At the DFT-HSE06 level, SrPdP [Amm2] shows an energy of formation of -1.11 eV per atom.
At the DFT-PBEsol level, monoclinic Sr3In4Ga2 intermetallic [C2/m, No. 12] shows a bulk modulus of 39 GPa.
At the DFT-PBEsol level, triclinic ReWCr10 intermetallic [P-1, No. 2] shows a density of states within about 0.4 eV of the Fermi level of 0.873 states/eV per atom, a shear modulus (Hill average) of 134.6 GPa, a Young's modulus (Hill average) of 350.1 GPa, a highest zone-centre vibration of the computed cell of 343.4 cm⁻¹, an energy of mixing from WCr5 and ReCr5 in the C2/m structure of -1.700 meV/atom and a Poisson's ratio (Hill average) of 0.301.
At the DFT-PBEsol level, the (100) facet of tetragonal EuRh2Ge2 (europium rhodium germanide) [I4/mmm, No. 139] (d_slab = 6.2 Å) shows a calculated band gap of 0.00 eV.
At the r²SCAN+SOC level, Zr replacing Ta (site 1 of 2) in orthorhombic TaRh intermetallic [Pmma, No. 51] (site fraction 1/12) (remark: doubtful: it includes the strain energy of another functional's geometry) shows a substitution energy of -0.23 eV.
According to r²SCAN+SOC, the (0001) facet of rhombohedral Ti3W4 intermetallic [R-3m, No. 166] (d_slab = 19.0 Å) has a surface energy of 3.36 J/m².
At the DFT-PBEsol level, the (110) facet of cubic HfMnIrRh intermetallic [F-43m, No. 216] (d_slab = 8.9 Å) shows a work function of 4.51 eV.
At the DFT-r2SCAN level, a neutral missing Mg atom (site 2 of 4) in monoclinic ordered Mg0.5Zn0.5Se [Cm, No. 8] (periodic cell with 32 atoms) shows a mean outward shift of the defect site's first shell of neighbours of 0.002 Å and a largest shift of a host atom of 0.207 Å.
According to EAM (force field), the (10-11) facet of rhombohedral Ag2CuAl2 intermetallic [R-3m, No. 166] (d_slab = 9.9 Å) has a surface energy of 1.18 J/m².
At the DFT-HSE06 level, the (010) surface of Sc2In2GaN5 [Immm] (9.1 Å film) shows an ionization potential of 4.60 eV.
According to DFT-r2SCAN, O replacing F (next to 1 Zn) in tetragonal Fr2ZnF4 (francium zinc fluoride) [I4/mmm, No. 139] (site fraction 1/20) has a lattice constant a of 4.338 Å, a lattice constant c of 14.91 Å, a mean distance from the doped site to its nearest neighbour of 1.907 Å and a change in volume per atom of 0.408 %.
According to DFT-r2SCAN, the (001) facet of monoclinic CoNi intermetallic [C2/m, No. 12] (d_slab = 7.5 Å) (remark: doubtful: it includes the strain energy of another functional's geometry) has a surface energy of 2.41 J/m².
At the DFT-PBEsol level, D03 CoFe3 [Fm-3m, No. 225] shows a lattice constant a of 5.599 Å, a density of 8.569 g/cm³, a mean distance to the nearest neighbour of 2.424 Å and a mean distance from Co to its 8 nearest neighbours of 2.424 Å.
At the DFT (LDA) level, Cl replacing Te in skippenite (Bi2Se2Te) [R-3m, No. 166] (site fraction 1/7) (remark: doubtful) shows a substitution energy of -0.97 eV.
According to PBEsol+DMFT, tetragonal AsNi2PRh2 [P4mm, No. 99] has a largest lasting moment of a d shell in the paramagnet of 0.034 μB and a largest instantaneous moment of a d shell of 1.194 μB.
At the DFT-PBEsol level, Ba3CaMg2 [P4/mmm] shows a volume of 42.9 Å³ per atom.
At the DFT-PBEsol level, the (110) facet of orthorhombic AuGa intermetallic [Pnma, No. 62] (d_slab = 6.2 Å) shows a density of states within about 0.2 eV of the Fermi level of 0.287 states/eV per atom.
At the HSEsol level, the (100) facet of tetragonal SrPdAuSn2 intermetallic [P4/nmm, No. 129] (d_slab = 7.0 Å) (remark: doubtful: it includes the strain energy of another functional's geometry) shows a surface energy of 0.89 J/m².
According to DFT (LDA), Se replacing Cl in a sheet of Cl2O2Os (site fraction 1/8) has a density of states within about 0.4 eV of the Fermi level of 0.579 states/eV per atom, a net spin moment of the cell of 0.003 μB and a largest spin moment on one atom of 0.001 μB.
According to HSE03, the (100) facet of orthorhombic Cd2OSe [Pnma, No. 62] (d_slab = 12.0 Å) has a calculated band gap of 0.78 eV.
At the SevenNet-0 (machine-learned potential) level, O replacing N (site 2 of 2) in orthorhombic magnesium cyanamide [Pnma, No. 62] (site fraction 1/16) shows a substitution energy of -2.25 eV.
At the rVV10 level, monoclinic GeInS3 [C2/m, No. 12] (remark: without LO-TO splitting) shows a top optical phonon of 395 cm⁻¹.
At the DFT-r2SCAN level, Sb replacing Te (site 3 of 3) in monoclinic Ag2AlTe3 (silver aluminum telluride) [Cc, No. 9] (site fraction 1/18) (remark: doubtful: the cells may differ in a second way, such as a distortion that only some of them made, so their differences needn't come from the stated change) shows a density of states within about 0.4 eV of the Fermi level of 0.285 states/eV per atom.
According to r²SCAN+D4, Rb replacing Cs in rhombohedral CsYbCl3 (cesium ytterbium chloride) [R-3m, No. 166] (site fraction 1/7) has a substitution energy of 0.31 eV.